First-principles data

With detailed balance with unit sticking on optB88-vdW//rev-vdW-DF2, we obtain for CH2CHCHCH2 adsorbed on Rh(100) (remark: the same calculation in rev-vdW-DF2 missed its lab check on binding energies) a log₁₀ of the desorption rate coefficient in s⁻¹ at 200 °C of -9.8, a log₁₀ of the desorption rate coefficient in s⁻¹ at 300 °C of -5.0 and a log₁₀ of the desorption rate coefficient in s⁻¹ at 400 °C of -1.7.

Calculations on HCHO adsorbed on Si/Ti-terminated Ti5Si3(0001) with detailed balance with unit sticking on optB88-vdW//rev-vdW-DF2 (remark: the same calculation in rev-vdW-DF2 missed its lab check on binding energies; the program warned about an electronic state) yield a log₁₀ of the desorption rate coefficient in s⁻¹ at 200 °C of -15.5, a log₁₀ of the desorption rate coefficient in s⁻¹ at 300 °C of -9.8 and a log₁₀ of the desorption rate coefficient in s⁻¹ at 400 °C of -5.8.

With detailed balance with unit sticking on optB88-vdW//rev-vdW-DF2, we obtain for atomic F adsorbed on Al/Cu-terminated θ-CuAl2(101) (remark: the same calculation in rev-vdW-DF2 missed its lab check on binding energies) a log₁₀ of the desorption rate coefficient in s⁻¹ at 200 °C of -43.5, a log₁₀ of the desorption rate coefficient in s⁻¹ at 300 °C of -33.4 and a log₁₀ of the desorption rate coefficient in s⁻¹ at 400 °C of -26.4.

Calculations on Ru(acac)2(CO)2 adsorbed on Ru/Si-terminated CsCl-type RuSi(110) (acac: acetylacetonate) with detailed balance with unit sticking on optB88-vdW//rev-vdW-DF2 (remark: the same calculation in rev-vdW-DF2 missed its lab check on binding energies) yield a log₁₀ of the desorption rate coefficient in s⁻¹ at 200 °C of 10.2, a log₁₀ of the desorption rate coefficient in s⁻¹ at 300 °C of 12.3 and a log₁₀ of the desorption rate coefficient in s⁻¹ at 400 °C of 13.7.

Calculations on Mo(CH2CHCHCH2)3 adsorbed on Mo(110) with detailed balance with unit sticking on optB88-vdW//rev-vdW-DF2 (remark: the same calculation in rev-vdW-DF2 missed its lab check on binding energies; some starts fell apart, so it may be short-lived) yield a log₁₀ of the desorption rate coefficient in s⁻¹ at 200 °C of -49.2, a log₁₀ of the desorption rate coefficient in s⁻¹ at 300 °C of -37.3 and a log₁₀ of the desorption rate coefficient in s⁻¹ at 400 °C of -28.9.

Calculations on CHCCCH/Ir(100) with detailed balance with unit sticking on RPBE//rev-vdW-DF2 (remark: the same calculation in rev-vdW-DF2 missed its lab check on binding energies) yield a log₁₀ of the desorption rate coefficient in s⁻¹ at 200 °C of -22.9, a log₁₀ of the desorption rate coefficient in s⁻¹ at 300 °C of -15.7 and a log₁₀ of the desorption rate coefficient in s⁻¹ at 400 °C of -10.6.

Calculations on CH3N(CH3)CH2CHNCH3 on Al-terminated Ni2Al3(10-11) with detailed balance with unit sticking on r2SCAN+rVV10//rev-vdW-DF2 (remark: the same calculation in rev-vdW-DF2 missed its lab check on binding energies) yield a log₁₀ of the desorption rate coefficient in s⁻¹ at 200 °C of -13.9, a log₁₀ of the desorption rate coefficient in s⁻¹ at 300 °C of -8.1 and a log₁₀ of the desorption rate coefficient in s⁻¹ at 400 °C of -4.0.

With detailed balance with unit sticking on r2SCAN+rVV10//rev-vdW-DF2, we obtain for the CO2/HfSi(210) adsorption system (Si-terminated surface, crystal axes chosen so that b < c < a) (remark: the same calculation in rev-vdW-DF2 missed its lab check on binding energies) a log₁₀ of the desorption rate coefficient in s⁻¹ at 200 °C of 0.6, a log₁₀ of the desorption rate coefficient in s⁻¹ at 300 °C of 3.3 and a log₁₀ of the desorption rate coefficient in s⁻¹ at 400 °C of 5.2.

Calculations on Pt(CH3)2(cod) adsorbed on Pt(111) (cod: 1,5-cyclooctadiene) with detailed balance with unit sticking on r2SCAN+rVV10//rev-vdW-DF2 (remark: the same calculation in rev-vdW-DF2 missed its lab check on binding energies) yield a log₁₀ of the desorption rate coefficient in s⁻¹ at 200 °C of -9.4, a log₁₀ of the desorption rate coefficient in s⁻¹ at 300 °C of -4.5 and a log₁₀ of the desorption rate coefficient in s⁻¹ at 400 °C of -1.0.

With detailed balance with unit sticking on RPBE//rev-vdW-DF2, we obtain for Al/Ru-terminated RuAl(110) with adsorbed AlCl (remark: the same calculation in rev-vdW-DF2 missed its lab check on binding energies) a log₁₀ of the desorption rate coefficient in s⁻¹ at 200 °C of -11.4, a log₁₀ of the desorption rate coefficient in s⁻¹ at 300 °C of -6.7 and a log₁₀ of the desorption rate coefficient in s⁻¹ at 400 °C of -3.4.

With detailed balance with unit sticking on rev-vdW-DF2, we obtain for SiH3I on a ScSi(010) surface terminated by both Sc and Si atoms (indexed with c < a < b) (remark: this method missed its lab check on binding energies; a pose with a barely broken bond is lower; some starts fell apart, so it may be short-lived) a log₁₀ of the desorption rate coefficient in s⁻¹ at 200 °C of -3.7, a log₁₀ of the desorption rate coefficient in s⁻¹ at 300 °C of -0.2 and a log₁₀ of the desorption rate coefficient in s⁻¹ at 400 °C of 2.1.

Calculations on Al(CH3CH(CH2)CH3)3 adsorbed on Al/Cu-terminated η2-CuAl(001) (axes b < c < a) with detailed balance with unit sticking on r2SCAN+rVV10//rev-vdW-DF2 (remark: the same calculation in rev-vdW-DF2 missed its lab check on binding energies; a pose with a barely broken bond is lower; some starts fell apart, so it may be short-lived) yield a log₁₀ of the desorption rate coefficient in s⁻¹ at 200 °C of 1.3, a log₁₀ of the desorption rate coefficient in s⁻¹ at 300 °C of 4.4 and a log₁₀ of the desorption rate coefficient in s⁻¹ at 400 °C of 6.4.